Computed values

formula & space group & system & theory & result \\
\hline
o-HfO2 & Pca2_1, No. 29 & pair made of a magnesium-for-hafnium substitution and an oxygen vacancy & HSE06 hybrid DFT & spin magnetic moment in the 0 charge state 0 μ_B; spin magnetic moment in the -1 charge state 1 μ_B; spin magnetic moment in the -2 charge state 0 μ_B; spin magnetic moment in the -4 charge state 0 μ_B \\
α-Al2O3 & R-3c, No. 167 & pair made of a chlorine-for-oxygen substitution and a silicon-for-aluminum substitution & HSE06 hybrid DFT & spin magnetic moment in the +2 charge state 0 μ_B; spin magnetic moment in the 0 charge state 0 μ_B; spin magnetic moment in the -1 charge state 1 μ_B \\